Calculated properties

aqueous reaction S(O)2(OH)(OOH) + H16OSi10 (SMILES O[SiH]1[SiH]2[SiH2][SiH]3[SiH2][SiH]([SiH2]2)[SiH2][SiH]1[SiH2]3) → H2SO4 + H16O2Si10 (SMILES O[SiH]1O[SiH]2[SiH2][SiH]3[SiH2][SiH]([SiH2]2)[SiH2][SiH]1[SiH2]3), un-ionized molecules at 1 M in pure water, without explicit solvation / r2SCAN-D4/SMD//B3LYP-D4 (remark: checked against only a few measurements) / reaction Gibbs energy ΔrG at 25 °C: -502.3 kJ/mol